## a polycrystalline C11b WSi2 interconnect line with a 1 nm nonconducting liner, trench twice as deep as wide, 295 K, diffuse walls, grains as long as the conductor is wide
r2SCAN + a Boltzmann-Landauer line model results
remark: not checked against measurements; some of the line model's inputs missed their lab checks; the comparison may favor copper; the grain boundaries' resistance may depend on the cell; the grain boundaries' resistance may not be converged; another form of a grain boundary would change it
resistance relative to Cu (1 nm liner) for a 10 nm wide trench: 29.7
resistance relative to Cu (1 nm liner) for a 20 nm wide trench: 25.4
resistance relative to Cu (1 nm liner) for a 50 nm wide trench: 19.0

## a polycrystalline C11b MoSi2 interconnect line with a 1 nm nonconducting liner, trench twice as deep as wide, 295 K, diffuse walls, grains as long as the conductor is wide
r2SCAN + a Boltzmann-Landauer line model results
remark: not checked against measurements; some of the line model's inputs missed their lab checks; the comparison may favor copper; the grain boundaries' resistance may depend on the cell; the grain boundaries' resistance may not be converged
resistance relative to Cu (1 nm liner) for a 10 nm wide trench: 46.9
resistance relative to Cu (1 nm liner) for a 20 nm wide trench: 39.8
resistance relative to Cu (1 nm liner) for a 50 nm wide trench: 29.5